r²SCAN gives hexagonal Mo1 P1 in P-6m2 (shear strain of +1.2% between the [11-20] and [0001] directions) a wavenumber of the lowest-lying optical phonon at the Brillouin zone centre (negative if imaginary) of 392.1 cm-1.

TM gives CsRb2I3 in P-3m1 an average volume per atom of 51.1 Å3/atom.

PBEsol gives rhombohedral ordered TaAs0.5P0.5 in R3m an in-plane ρ0 × λ (⊥ c) of 11.71 10⁻¹⁶ Ω m², a Poisson's ratio (Voigt–Reuss–Hill average) of 0.329, a vL (polycrystal) of 4.934 km s⁻¹, a transverse acoustic velocity vT in polycrystalline form of 2.491 km s⁻¹ and a Debye temperature from elastic wave velocities of 327.2 K.

r²SCAN gives tetragonal Cu2 La1 O2 Sc1 Te2 in P4mm an orientationally averaged effective hole mass (harmonic average) of 0.436 m_e.

optB88-vdW predicts that monoclinic Fe2 Mg1 O3 in C2/m (remark: not the ground state) has a density of states within about 0.4 eV of the Fermi energy of 0.566 states/eV per atom and a maximum atom-resolved spin moment of 3.373 μ_B.

r²SCAN predicts that cubic Cu3 S4 Sb1 in P-43m (-1.2% [111] uniaxial strain) has a density of states within about 0.2 eV of the Fermi energy of 0.222 states/eV per atom, a strain energy Es of 0.820 meV/atom and an axial stress under uniaxial loading (tensile positive) of -1.124 GPa.

MS-B86bl gives orthorhombic Pd1 V5 in Cmmm a density of states within about 0.2 eV of the Fermi energy of 0.923 states/eV per atom.

r2SCAN+D3(BJ) predicts that tetragonal Ga2 N4 Zn1 Zr1 in I-4 has a wavenumber of the lowest-lying optical phonon at the Brillouin zone centre (negative if imaginary) of 170.3 cm-1, an average ε∞ of 6.207, a n∞ (orientational average) of 2.491 and a Δn (ne − no) of -0.047.

PET-OMat-S (machine-learned potential) predicts that MnC2 in P6/mmm (on the lattice of MnB2) has a max. Γ phonon freq. (computed cell) of 402.6 cm-1.

PBEsol gives orthorhombic Cu1 S4 V2 in Imm2 (at p = 20 GPa) a density of states within about 0.2 eV of the Fermi energy of 0.610 states/eV per atom.

PBEsol predicts that trigonal Pd1 Sb2 Zn1 in P-3m1 has a ΔHf of -0.26 eV per atom.

r²SCAN gives monoclinic Li2 Na2 O4 Sn1 in C2/m (+3% [100] uniaxial strain) a strain energy Es of 3.700 meV/atom and an axial stress under uniaxial loading (tensile positive) of 3.373 GPa.

PBEsol gives rhombohedral Bi1 In1 O2 in R-3m (remark: without LO-TO splitting) a top zone-centre optical mode of 509 cm-1.

SevenNet-0 (machine-learned potential) gives orthorhombic Hf1 N4 Nb1 Zr2 in Pmmm an average volume per atom of 11.9 Å3/atom.

PBEsol predicts that tetragonal As3 In5 N2 in I-4m2 has a wavenumber of the lowest-lying optical phonon at the Brillouin zone centre (negative if imaginary) of 36.98 cm-1.

revTPSS predicts that tetragonal Al2 Mo1 Rh1 Ru2 in P4mm has a ΔHf of -0.52 eV per atom.